At the LAK on r2SCAN geometries level, an In atom (neighbours O at 2.03, 2.06, 2.11 and 2.13 Å; nearest metal Zn at 3.09 Å; 7.7 Å from the defect) at an O vacancy holding one H (charge 0; as H on metal; the missing O was bonded to 1 In and 2 Ga; nearest metals Ga at 1.7 Å, Ga at 1.7 Å, Zn at 2.9 Å, In at 3.4 Å and Zn at 3.5 Å) in amorphous InGaZnO4 cooled from the melt at 270 K/ps (remark: not checked against measurements; a learned potential made the glass; the isotropic part lacks core polarization; this form is never the stable one in HSE06) shows an isotropic hyperfine constant A_iso of ¹¹⁵In of 85.0 MHz, a ¹¹⁵In hyperfine coupling tensor principal component (smallest in magnitude) of 81.0 MHz, a principal hyperfine parameter Aii of ¹¹⁵In (second largest in magnitude) of 82.0 MHz and a ¹¹⁵In A-tensor principal value (largest by absolute value) of 91.0 MHz.